RPBE at r2SCAN's lattice run on HfO2 (hafnium oxide) (No. 29), oxygen interstitial complexed with an oxygen interstitial (O_i–O_i), charge +2, at a 3-fold site of O, C1 symmetry, local vibrational mode: the 2nd highest of 3, mainly a stretch of O-O (remark: its lab check passed, but had no case like this) finished: harmonic vibrational wavenumber = 862 1/cm